Calculations on a (001)-oriented CaAuAl₂ surface in Cmcm (10.5 Å film) with PBEsol yield a density of states within about 0.2 eV of the Fermi level of 0.571 states/eV per atom.
With TM, we obtain for a (110)-oriented CaYPt₂ surface in Fm-3m (7.3 Å film) a density of states within about 0.2 eV of the Fermi level of 0.514 states/eV per atom.
With r²SCAN+D3(BJ), we obtain for the (100) surface of SrPt2GaGe in P4/nmm (6.5 Å film) (remark: doubtful) a density of states within about 0.2 eV of the Fermi level of 0.378 states/eV per atom.
Calculations on the (100) surface of Ti2TaAl9 in C2/m (6.8 Å film) with r2SCAN yield a density of states within about 0.2 eV of the Fermi level of 0.753 states/eV per atom.
With r2SCAN, we obtain for a (010)-oriented Ta₃Mo₂Rh surface in Cmmm (13.4 Å film) a density of states within about 0.2 eV of the Fermi level of 0.767 states/eV per atom.
Calculations on a (001) film of Zn3In (about 8 Å thick, with Al for the outermost In) with r2SCAN yield a density of states within about 0.2 eV of the Fermi level of 0.289 states/eV per atom.
Calculations on a thin film exposing the (001) face of HfCrP (about 8 Å thick, with Zr for the outermost Hf) with mBEEF yield a density of states within about 0.2 eV of the Fermi level of 0.653 states/eV per atom.
With r2SCAN, we obtain for a (001)-oriented Ag₄Zn₂Ga₅ surface in C2/m (6.3 Å film) (remark: doubtful) a density of states within about 0.2 eV of the Fermi level of 0.391 states/eV per atom.
With PBEsol, we obtain for the (10-10) surface of ScHf2Rh4Zn in R-3m (5.2 Å film) (remark: doubtful) a density of states within about 0.2 eV of the Fermi level of 0.596 states/eV per atom.
With PBEsol, we obtain for a thin film exposing the (11-20) face of RuB (about 7 Å thick) a density of states within about 0.2 eV of the Fermi level of 0.562 states/eV per atom.
With LDA, we obtain for PtPdSi₂ in P2₁/m a density of states within about 0.2 eV of the Fermi level of 0.245 states/eV per atom.
Calculations on a (010)-oriented HfZr₄CN₄ surface in Imm2 (6.8 Å film) with HSE03 (remark: doubtful) yield a density of states within about 0.2 eV of the Fermi level of 0.194 states/eV per atom.